Computed values

With PBE+D3(BJ), we obtain for an ultrathin sheet of InGaTe2 (2L, parallel, top-layer Te over bottom-layer Ga) a lattice constant a of 4.182 Å, a mean distance to the nearest neighbour of 2.690 Å, a height between the outermost atoms of 13.84 Å and a spacing of the two layers' centres of 8.518 Å.

Calculations on an ultrathin sheet of CdF2 (bilayer, one layer rotated by 180°, F directly above Cd) with PBE+D3(BJ) (remark: doubtful) yield a lattice constant a of 3.556 Å, a height between the outermost atoms of 5.882 Å and a spacing of the two layers' centres of 3.917 Å.

Calculations on an ultrathin sheet of WS2 with PBE+D3(BJ) yield a lattice constant a of 3.158 Å, a mean distance to the nearest neighbour of 2.411 Å and a height between the outermost atoms of 3.155 Å.

With PBEsol, we obtain for YNbO4 (space group I-4m2) a lattice constant a of 3.987 Å, a lattice constant c of 10.90 Å, a density of 4.709 g/cm³, a mean distance to the nearest neighbour of 2.003 Å and a mean distance from Nb to its 6 nearest neighbours of 1.993 Å. When YNbO4 (C2/c) is measured, the density is 5.52 g/cm³.

With PBE+D3(BJ), we obtain for an ultrathin sheet of Ga2SeS (bilayer, one layer rotated by 180°, S at the hollow site) a lattice constant a of 3.693 Å, a mean distance to the nearest neighbour of 2.420 Å, a height between the outermost atoms of 12.57 Å and a spacing of the two layers' centres of 7.826 Å.

Calculations on an ultrathin sheet of GeSSe (bilayer, one layer rotated by 180°, S directly above Se) with PBE+D3(BJ) yield a lattice constant a of 3.494 Å, a mean distance to the nearest neighbour of 2.477 Å, a height between the outermost atoms of 9.507 Å and a spacing of the two layers' centres of 6.578 Å.

With PBE+D3(BJ), we obtain for monoclinic HfZrSe2Te2 (space group Pm) a lattice constant a of 6.362 Å, a lattice constant b of 3.799 Å, a lattice constant c of 6.578 Å, a density of 7.133 g/cm³, a mean distance to the nearest neighbour of 2.733 Å and a β of the conventional cell of 90.02 °.

With rev-vdW-DF2, we obtain for hexagonal TiMoS4 (space group P-6m2) a lattice constant a of 3.239 Å, a lattice constant c of 12.11 Å, a density of 4.108 g/cm³, a mean distance to the nearest neighbour of 2.419 Å and a mean distance from S to its 3 nearest neighbours of 2.419 Å.

With r2SCAN+D3(BJ), we obtain for a sheet of Bi2SeTe2 (two layers, turned 180°, Te over Se) a lattice constant a of 4.290 Å, a mean distance to the nearest neighbour of 3.016 Å, a height between the outermost atoms of 18.67 Å and a spacing of the two layers' centres of 11.25 Å.

With PBEsol, we obtain for cubic ZrPtGe (space group F-43m) a lattice constant a of 6.133 Å, a density of 10.33 g/cm³, a mean distance to the nearest neighbour of 2.656 Å and a mean distance from Pt to its 8 nearest neighbours of 2.656 Å.

With PBE+D3(BJ), we obtain for a sheet of HfSeTe (two layers, parallel, Te over Hf) a lattice constant a of 3.807 Å, a mean distance to the nearest neighbour of 2.736 Å, a height between the outermost atoms of 9.932 Å and a spacing of the two layers' centres of 6.561 Å.

Calculations on tetragonal Al3Sn (space group I4/mmm) with r²SCAN yield a lattice constant a of 4.205 Å, a lattice constant c of 8.474 Å, a density of 4.426 g/cm³, a mean distance to the nearest neighbour of 2.973 Å and a mean distance from Sn to its 12 nearest neighbours of 2.981 Å.

Calculations on an ultrathin sheet of NbOS (2L, θ = 0°, O-over-hollow registry) with PBE+D3(BJ) yield a lattice constant a of 3.131 Å, a mean distance to the nearest neighbour of 2.214 Å, a height between the outermost atoms of 8.201 Å and a spacing of the two layers' centres of 5.478 Å.

With PBE+D3(BJ), we obtain for NbWS2Te2 (space group P3m1) a lattice constant a of 3.391 Å, a lattice constant c of 12.75 Å, a density of 7.793 g/cm³, a mean distance to the nearest neighbour of 2.547 Å and a mean distance from S to its 3 nearest neighbours of 2.441 Å.